Crystal, Symmetry, Case, Functional, Remark, Result, expt.
amorphous In-Ga-Zn oxide (In:Ga:Zn = 2:1:3), -, "In atom (neighbours O at 2.09, 2.13, 2.20, 2.23, 2.25 and 2.38 Å; nearest metal Zn at 2.89 Å; 3.42 Å from the defect) at an O vacancy (charge +1; the missing O was bonded to 2 In and 2 Zn; nearest metals Zn at 2.0 Å, In at 2.1 Å, In at 2.4 Å, Zn at 2.8 Å and In at 3.4 Å)", LAK on r²SCAN geometries, a learned potential made the glass; it may ionize in a larger cell; this form is never the stable one in HSE06, net s spin on the atom (in its PAW sphere) 0.003 electrons; net p spin on the atom (in its PAW sphere) 0.000 electrons; net d spin on the atom (in its PAW sphere) 0.000 electrons, -
CH₃C(C)CHC(C)CH₂/Ru(10-15), -, -, optB88-vdW//rev-vdW-DF2, the same calculation in rev-vdW-DF2 missed its lab check, formation energy (against CH4(g) and H2(g)) 4.55 eV, -
C14 SrMg₂, "P6₃/mmc, #194", DFT-r2SCAN optimised crystal structure, HSE06, -, ballistic conductance per area (across the (0001) plane) 0.326 ×10¹⁵ S/m²; ballistic conductance per area (across the (10-10) plane) 0.362 ×10¹⁵ S/m²; ballistic conductance per area (across the (11-20) plane) 0.377 ×10¹⁵ S/m²; ballistic conductance per area (across the (10-11) plane) 0.374 ×10¹⁵ S/m², -
"substitutional hydrogen on an oxygen site, H_O, in amorphous indium gallium zinc oxide (In:Ga:Zn = 4:2:3)", -, "per-site values, averaged", DD-PBE0 + transition-state theory with r²SCAN prefactors, a learned potential made the glass; not checked against measurements; in r2SCAN it would probably ionise first at some sites, "log10 of the lowest-barrier hop's rate per second (charge +1, from H on metal to a hydroxyl, at 100 °C) -2.0; log10 of the lowest-barrier hop's rate per second (charge +1, from H on metal to a hydroxyl, at 250 °C) 2.3; log10 of the lowest-barrier hop's rate per second (charge +1, from H on metal to a hydroxyl, at 400 °C) 4.8", -
Ir(cyclo[C(CH2)CHCHCHCH])(chd) adsorbed on Ir(111), -, "chd: 1,3-cyclohexadiene", r²SCAN+rVV10//rev-vdW-DF2, the same calculation in rev-vdW-DF2 missed its lab check, "formation energy (against Ir(s), CH4(g) and H2(g)) 11.14 eV", -
Ni₂Si (dinickel silicide), "Pnma, #62", "(0 1 1) surface, outer planes as cut: Ni2/Ni2/Ni2/Si2 at depths of 0.0/0.3/1.2/1.4 Å, axes: 5.0 × 3.7 × 7.0 Å", r²SCAN+rVV10//rev-vdW-DF2, not checked against measurements, work function 4.86 eV, Ni2Si (Pnma): work function = 4.94 eV
L12 Cu3Au, Pm-3m, r2SCAN structure, LAK, -, product ρλ of resistivity and mean free path (constant mean free path) 8.94 ×10⁻¹⁶ Ω m², -
gas-phase dissociative electron attachment e⁻ + Si(OH)(OtBu) → Si(OtBu) + OH⁻, -, -, PBE0-D3(BJ)//ωB97X-D3(BJ), not checked against measurements, thermochemical threshold energy at 0 K 3.53 eV, -
Sb at the Σ5 symmetric tilt grain boundary on the (310) plane with [001] tilt axis in fcc Cu, -, solute concentration at the boundary of 1 atom/0.81 nm², r2SCAN, only its sign was checked against measurements, Rice-Wang change in the work of separation per solute atom (negative if embrittling) (solute at its most stable site on either fracture surface) -1.36 eV; change in the work of separation per area (solute at its most stable site on either fracture surface) -0.27 J/m², -
Hf(C₂H₅)F₃···Al(C₂H₅)₂F product complex formed by gas-phase ligand exchange between HfF₄ and Al(C₂H₅)₃, -, total electron spin 0, ωB97M-V//ωB97X-D3(BJ), not checked against measurements, enthalpy at 298 K relative to the separated reactants -144.2 kJ/mol, -
Al₂Y, "Fd-3m, #227", Al_Y, r²SCAN + defect scattering theory, not checked against measurements, residual resistivity in the dilute limit 29.7 μΩ cm per at.%, -
the aqueous reaction H2O + GeH(GeH3)2(SiH3) → GeH(OH)(GeH3)2 + SiH4, -, "undissociated molecules at 1 mol/L in pure water, no explicit solvent", ωB97M-V/SMD//B3LYP-D4, checked against only a few measurements, Gibbs energy of reaction at 25 °C 0.7 kJ/mol; electronic energy of reaction 19.9 kJ/mol, -
gaseous SnCl3, -, -, ωB97M-V//ωB97X-D3(BJ), -, ground-state spin multiplicity 2, -
P21/c monoclinic phase of HfO₂ with Ti dopants occupying 3.12% of cation sites, -, "stress-free, Hf₃₁TiO₆₄ SQS supercell, one configuration", HSE06, not checked against measurements, shortest edge of the pseudocubic cell 5.118 Å; middle edge of the pseudocubic cell 5.164 Å; longest edge of the pseudocubic cell 5.298 Å, -
"reactant-side complex in the vapor-phase reaction between Si(OCH₃)₃(CH₂CH₂CH₃) and Si(OH)(NH₂)₃ (product Si(NH₂)₃(OSi(OCH₃)₂(CH₂CH₂CH₃)), byproduct CH₃OH)", -, singlet; second reactant: a molecular model of a silanol on nitride; surface modeled: silicon nitride, ωB97X-D3(BJ), -, Si-O distance (bond that the reaction breaks) 1.64 Å; Si-O Mayer bond order (bond that the reaction breaks) 1.12; H-O distance (bond that the reaction breaks) 0.97 Å; H-O Mayer bond order (bond that the reaction breaks) 0.92; Si-O distance (bond that the reaction forms) 3.77 Å; Si-O Mayer bond order (bond that the reaction forms) 0.00, -
short-circuited Ru(0001)/wurtzite AlN(0001)/Ru(0001) capacitor, -, "8 cation planes thick, hcp Ru strained to fit the film, abrupt single-domain model, planes counted from the interface that the polarization points away from", r²SCAN+rVV10, not checked against measurements, out-of-plane polar cation-anion offset in cation plane 1 0.57 Å; out-of-plane polar cation-anion offset in cation plane 2 0.59 Å; out-of-plane polar cation-anion offset in cation plane 3 0.59 Å; out-of-plane polar cation-anion offset in cation plane 4 0.59 Å; out-of-plane polar cation-anion offset in cation plane 5 0.59 Å; out-of-plane polar cation-anion offset in cation plane 6 0.59 Å, -